Simulation summary

| crystal | space group | case | functional | remark | result | lab value |
|---|---|---|---|---|---|---|
| SrAuSbSe3 | P21/m, No. 11 | - | PBEsol | - | bulk modulus 47 GPa | - |
| Ti2Ru2NiAl | P3m1 | neutral Al vacancy, 36-atom cell, from the pure elements | PBEsol | - | formation energy 3.25 eV | - |
| TiFe2Rh | F-43m, No. 216 | - | PET-OMat-S (machine-learned potential) | - | lowest optical phonon at the zone centre (negative if imaginary) 201.5 cm⁻¹ | - |
| Sn3Si11C2 | P3m1 | - | LDA | doubtful: it includes the strain energy of another functional's geometry | formation energy 0.37 eV/atom | - |
| Sr2Ir2GaSi | P4mm, No. 99 | - | r2SCAN | - | lattice constant a 4.242 Å; lattice constant c 7.754 Å | - |
| Cr | Pm-3n | (111) surface, 6.8 Å film | PBEsol | - | surface energy 3.96 J/m2 | Cr (bcc, Im-3m): mean surface energy = 2.2 J/m² |
| SrPtO3(110) surface | Cmcm, No. 63 | thickness t = 9.2 Å | PBEsol | - | surface energy 1.50 J/m2 | - |
| RaCdSbF | P4/nmm, No. 129 | Sn-for-Sb substitution (Sn_Sb), 1-in-8 replacement | PBEsol | - | substitution energy 0.68 eV | - |